crystal; symmetry; system; functional; remark; result; experimental value
SnGeO4; P2/c; -; DFT (PBEsol); -; calculated smallest direct gap 1.571 eV; -
MgMnGeO5; C2/c, monoclinic; -; PBE+U; -; energy of formation -2.19 eV/atom; -
Ta4NbC5; I4/mmm, tetragonal; applied [001]–[110] shear of +3.6%; DFT (PBE); -; "density of states within about 0.2 eV of the Fermi level 0.325 states/eV per atom; energy relative to the unstrained cell 8.112 meV/atom; shear stress 6.367 GPa"; -
cubic diamond (carbon); -; at 6 gigapascals; DFT (PBEsol); without LO-TO splitting; top optical phonon 1321 cm-1; C (diamond, Fd-3m) at ambient pressure: highest zone-centre phonon 1332 cm⁻¹ (single crystal, Raman)
bismuth telluride; -; 2D form; PBE+D4; -; ionization energy 5.38 eV; -
GaAlP2; P-4m2, tetragonal; at 1.5 gigapascals; r2SCAN meta-GGA; -; volume 20.1 Å³/atom; -
CaPb3Se2S2; P4/mmm, tetragonal; -; DFT (PBEsol); -; energy of formation -0.93 eV/atom; -
Ti2ZnSn; Pmmm, orthorhombic; at 4.5 gigapascals; r²SCAN+rVV10; -; "density of states within about 0.2 eV of the Fermi level 0.646 states/eV per atom; mean Fermi velocity 3.696 10⁵ m/s"; -
MgZnGa4O8; F-43m, cubic; (110) biaxial strain, ε = +1.2%; DFT (PBE); -; volume 11.0 Å³/atom; -
InGa2As3; Imm2, orthorhombic; -; PET-OMAD-S (machine-learned potential); -; energy of formation -0.26 eV/atom; -
FeCo2Pd; P4mm, tetragonal; (110) biaxial strain, ε = +3.6%; DFT (PBE); -; strain normal to the (110) plane -4.621 %; -
Ga2Al3P2As3; Imm2, orthorhombic; -3% biaxial strain in (100), no Poisson relaxation; HSE06@PBE; -; calculated band gap 1.80 eV; -